DFT results

Formula  Symmetry  measured  Functional  Shear modulus [GPa]  Young's modulus [GPa]
rhombohedral In17ScN18  R3m, No. 160  -  r2SCAN+rVV10  54  145
Ge5Se4S  C2/m  -  r2SCAN+rVV10  51  122
monoclinic TiPtO4  P2_1/m, No. 11  -  r²SCAN  62  161
Tl2PdAs2Se5  C2/c  -  r2SCAN+rVV10  9  25
trigonal CaGeSI  P-3m1, No. 164  -  r2SCAN+rVV10  15  38
triclinic CuCa2TeO6  P-1, No. 2  -  r2SCAN+U  59  152
orthorhombic V4Nb5O12  Pmn2_1, No. 31  -  r2SCAN+U  117  287
orthorhombic PbZn6Nd2Ge2  Amm2, No. 38  -  r²SCAN  46  115
orthorhombic Re5MoB2  Amm2, No. 38  -  r²SCAN  176  456
orthorhombic Nd2Te3  Pnma, No. 62  -  r2SCAN+rVV10  29  74
hexagonal AlScO3  P6_3/mmc, No. 194  AlScO3 (perovskite, Pnma): shear modulus 140 GPa (isotropic aggregate)  r²SCAN  112  285
Li2Cu9NiGa4S16  I-42m  -  r²SCAN  24  65